How well do first-principles methods describe gamma-Y2Si2O7 (P21/c)?

Shear modulus
- calculated, MACE-MPA-0 (machine-learned potential): 60.14 GPa
- calculated, DFT-r2SCAN: 66 GPa
- calculated, r2SCAN+rVV10: 65.55 GPa
- calculated, DFT-PBE: 62.64 GPa
- lab: 61 GPa (γ, ceramic)

Bulk modulus
- calculated, DFT-r2SCAN: 143 GPa
- calculated, DFT-PBE: 131.9 GPa
- calculated, MACE-MPA-0 (machine-learned potential): 126 GPa
- calculated, r2SCAN+rVV10: 145.2 GPa
- lab: 112 GPa (γ, ceramic)

Poisson's ratio
- calculated, DFT-PBE: 0.295
- calculated, DFT-r2SCAN: 0.3
- calculated, r2SCAN+rVV10: 0.304
- calculated, MACE-MPA-0 (machine-learned potential): 0.294
- lab: 0.27 (γ, ceramic)